wurtzite ZnO [P63mc], Al on Zn's site next to Li on Zn's site, charge 0, Cs symmetry, local vibrational mode: the 8th highest of 10, in a phonon gap
functional: DFT (r2SCAN)
mode kinetic energy fraction on O at 1.80 Å from the defect Al atom (lower value of 2 such neighbors): 0.03
kinetic energy fraction of the mode localized on a Zn atom near the defect: 0.03
mode kinetic energy fraction on O at 1.96 Å from the defect's Li: 0.02